First-principles data

HSE06 + Boltzmann transport with a constant mean free path gives YMgPd (No. 189) (crystal structure from r2SCAN) (remark: the same calculation in r2SCAN missed its lab check; the mean Hall coefficient's sign depends on the scattering that is assumed; so anisotropic that a polycrystal's value can lie far from the mean) a 295 K Hall concentration (unsigned, from the mean Hall coefficient) of 20.0 ×10²² cm⁻³ and a Hall mobility per nm of mean free path at 295 K of 0.184 cm²/(V s).

PBEsol + Boltzmann transport with a constant mean free path predicts that Na3AgIn2 (No. 227) (crystal structure from r2SCAN) (remark: the same calculation in r2SCAN missed its lab check; may not be converged) has a 295 K Hall concentration (unsigned, from the mean Hall coefficient) of 1.21 ×10²² cm⁻³ and a Hall mobility per nm of mean free path at 295 K of 1.52 cm²/(V s).